DFT results

Calculations on the reaction O-H* + SiH3Cl → O-SiH3* + HCl (first ligand exchange) on SiO2(101) (α-cristobalite, 4.9 single silanols/nm²) (periodic cell with a 1.63 nm² cross section) with HSE06-D3(BJ)//r2SCAN+rVV10 with a ωB97M-V cluster correction (remark: not checked against measurements) yield an E_ads before reaction (negative = bound) of -0.42 eV, a reaction energy from separated reactants to separated products of -0.13 eV, a relative energy of the adsorbed product state before desorption (separated reactants = 0) of -0.40 eV and a ΔE for desorption of the volatile product of 0.27 eV.